Simulation summary

orthorhombic ordered Mo₃Ge₀.₇₅Si₀.₂₅ in Pmmm by r²SCAN → reflectance at a wavelength of 450 nm 60 %, reflectance at a wavelength of 550 nm 58 %, reflectance at a wavelength of 633 nm 58 %, reflectance at a wavelength of 650 nm 58 %
monoclinic LaPu₂O₆ in Cm by r2SCAN+U → total spin mag. moment incl. SO coupling 6.72 μB per formula unit
tetragonal HfFeCoB₂ in I4̄m2 by r²SCAN → saturation magnetic polarisation J_s 0.70 T, spin polarisation at the Fermi level -16 %
hexagonal Sr₃MgH₈ in P6₃mc by r²SCAN → principal EFG component V_zz at the Sr site 2.93 ×10²¹ V/m², electric field gradient asymmetry η at the strontium nucleus 0.97, unsigned quadrupole coupling constant (QCC) of Sr 21.6 MHz, position of the highest-frequency peak in the strontium NQR spectrum 3.31 MHz, principal EFG component V_zz at the Mg site -0.50 ×10²¹ V/m², electric field gradient asymmetry η at the magnesium nucleus 0.00